With r2SCAN meta-GGA, we obtain for an O atom (neighbours Zn at 2.02 Å (which has 4 O), In at 2.15 Å (6 O), In at 2.24 Å (6 O), In at 2.31 Å (5 O); 3.21 Å from the defect) at an O vacancy (charge +1; the missing O was bonded to 2 In and 1 Zn; nearest metals In at 2.1 Å, In at 2.1 Å, Zn at 2.7 Å, Zn at 3.6 Å and Zn at 3.7 Å) in amorphous InGaZnO4 of low density (5.53 g/cm³) (remark: a learned potential made the glass; it may ionize in a larger cell; this form is never the stable one in HSE06) a net s spin on the atom (in its PAW sphere) of 0.005 electrons and a net p spin on the atom (in its PAW sphere) of 0.033 electrons.